nitrogen vacancy in an O-rich TiN(001)/a-Ta2O5/TiN(001) stack (5.2 additional O per nm²), located in the electrode at a distance of 4.3 Å from interface #1, CN = 6 (Ti), areal concentration 8.6×10¹³ cm⁻²
functional: GGA-PBEsol
remark: one site in one model; not checked against measurements
formation energy at the electrode's Fermi level (against N2 molecules): 2.88 eV